DFT results

Within PBEsol, iron palladium (FePd) (space group R-3m) is found to have a volume of 13.3 Å³ per atom.

ordered LaMg1.5Cd2.5 (space group Amm2) was studied in PET-MAD-S 1.6 (machine-learned potential) (remark: doubtful: the cell and its end members may not have kept one structure), where its energy of mixing from LaCd4 and LaMg4 in the I4/mmm structure equals -42.05 meV/atom.

Silicon incorporated on the indium sublattice (SiIn) (site 1 of 5) in In5AlSb6 (space group P1) (site fraction 1/10) was studied in vdW-DF2 (remark: doubtful: it includes the strain energy of another functional's geometry), where its substitution energy equals 1.08 eV.

Within r²SCAN, gallium incorporated on the aluminum sublattice (GaAl) (site 3 of 3) in zirconium trialuminide (ZrAl3) (space group C2/m) (site fraction 1/24) is found to have a lattice constant a of 5.645 Å, a lattice constant b of 5.647 Å, a lattice constant c of 9.081 Å, a mean distance from the doped site to its 12 nearest neighbours of 2.905 Å and a change in volume per atom of -0.011 %.

The (11-20) face of wurtzite silicon carbide (9.2-Å-thick slab passivated with hydrogen) was studied in r²SCAN, where its distance between the film's outermost nuclei other than H equals 7.651 Å and its shortest distance between two atoms other than H equals 1.865 Å.

The (0001) face of Ru3Ga (space group P63/mmc) (film 6.5 angstroms in thickness) was studied in RPBE, where its work function equals 4.59 eV.

A neutral Ta-on-W antisite in WTaS4 (space group P-6m2) (24-atom cell) was studied in LDA, where its density of states within about 0.4 eV of the Fermi level equals 0.442 states/eV per atom.

Mn2PtNi9 (space group Cmmm) was studied in PBEsol, where its lattice constant a equals 5.012 Å, its lattice constant b equals 15.04 Å, its lattice constant c equals 3.536 Å, its density equals 10.38 g/cm³, its mean distance to the nearest neighbour equals 2.471 Å and its mean distance from Mn to its 12 nearest neighbours equals 2.492 Å.

Within PW91, tungsten incorporated on the molybdenum sublattice (WMo) (site 1 of 2) in delta3-molybdenum mononitride (site fraction 1/16) (remark: doubtful: it includes the strain energy of another functional's geometry) is found to have a substitution energy of 0.41 eV.

A neutral H interstitial in SiO2 (space group P1) (24-atom cell, O-rich) was studied in PBE, where its formation energy equals 2.25 eV.

The (100) face of silicon (Si) (space group C2/m) (10.4-Å-thick slab passivated with hydrogen) was studied in PBE, where its ionization potential equals 4.88 eV.

Within LDA, the (010) surface of Ge2STe (space group Cm) (6.0 Å film) is found to have a calculated band gap of 0.61 eV.

A (001)-oriented slab of TiAu2 (approximately 13 Å thick, with Pd on the outermost Au sites) was studied in PBEsol, where its calculated band gap equals 0.00 eV.

In the lab, WS2 (P63/mmc) shows a formation enthalpy of -259.4 kJ/mol, or -0.8962 eV/atom (C7, 298.15 K). tungsten disulphide (WS2) (space group P63/mmc) was studied in PBE+D3(BJ), where its formation energy equals -0.95 eV per atom.

Within PBE, the (110) surface of ScGaAl2N4 (space group P4mm) (10.7 Å film) is found to have a surface energy of 0.85 J/m².

Within PBEsol, the (110) face of Ca3BN3 (space group P4/mmm) (film 5.0 angstroms in thickness) is found to have a surface energy of 0.66 J/m².

Within PBE, the (11-20) surface of Si2CGe (space group R3m) (3.4 Å film) is found to have a surface energy of 0.43 J/m².

Within PET-OMat-S (machine-learned potential), Cs2KTeH (space group P4/mmm) is found to have a highest zone-centre vibration of the computed cell of 690.7 cm⁻¹.

HfNbSi2O8 (space group I-4m2) was studied in PBE (remark: doubtful: the average over energy may be far from the value at the Fermi level itself, and can even change the other way), where its density of states within about 0.4 eV of the Fermi level equals 0.235 states/eV per atom.

Within r²SCAN, chlorine incorporated on the sulfur sublattice (ClS) (next to 2 Mo and 1 Re) in MoReS2Te2 (space group Imm2) (site fraction 1/8) is found to have a substitution energy of 0.58 eV.

A neutral hydrogen interstitial defect (H_i) in Ge4SnSiN8 (space group R3m) (relative to the pure elements, supercell of 28 atoms) was studied in PBE, where its formation energy equals 1.38 eV.

C substituting for N (site 1 of 5) in YSc3AlN5 (space group R3m) (1 in 15) was studied in PBE, where its lattice constant a equals 3.201 Å, its lattice constant c equals 39.23 Å, its mean distance from the doped site to its 6 nearest neighbours equals 2.347 Å and its change in volume per atom equals 0.745 %.

Within SCC-DFTB+LJ (tight binding), a neutral single vacancy (VC) (site 2 of 2) in carbon (C) (space group C2/m) (36-atom simulation cell) (remark: doubtful: the moment doesn't fit the electron count, so bands are partly filled on this k-mesh) is found to have a net spin moment of the cell of 0.975 μB and a largest spin moment on one atom of 0.181 μB.

Within r²SCAN, a neutral phosphorus vacancy defect (VP) (site 1 of 2) in ordered AlP0.75Sb0.25 (space group Amm2) (relative to the pure elements, supercell of 32 atoms) (remark: doubtful) is found to have a formation energy of 3.70 eV.